Computed values

Q: What does r2SCAN meta-GGA give for TiRu4Si3 (Pmmm)?
A: The plasma frequency is 2.41 eV, the rms Fermi velocity is 4.38 ×10⁵ m/s, the resistivity times mean free path is 41.4 ×10⁻¹⁶ Ω m², the lowest plasma frequency is 1.65 eV, the highest plasma frequency is 3.09 eV and the resistivity times mean free path along best axis is 28.5 ×10⁻¹⁶ Ω m².